Ni₇O₈ in Fm-3m, element: Li
functional: derived from the filling of voids (a learned potential's choice of filling)
specific capacity Q at full Li insertion: 49 mAh/g

zircon-type GdVO₄
functional: r²SCAN+U
specific capacity Q at full Li insertion: 96 mAh/g

UO3 in Pm-3m
functional: derived from the filling of voids (a learned potential's choice of filling)
specific capacity Q at full Li insertion: 91 mAh/g